At the HSE06 hybrid DFT level, a substitutional Au atom neighboring a substitutional N atom in c-Si (charge -1, spin 1/2, about Cs symmetry, nucleus: Si with 4 Si at 2.31 to 2.36 Å, 3.83 Å from the atom with the most spin, mean of 2 alike) (remark: the isotropic part lacks core polarization) shows a smallest-magnitude principal value of the ²⁹Si hyperfine tensor of -16.6 MHz, a median-magnitude eigenvalue of A(²⁹Si) of -16.7 MHz and a largest-magnitude principal value of the ²⁹Si hyperfine tensor of -24.2 MHz.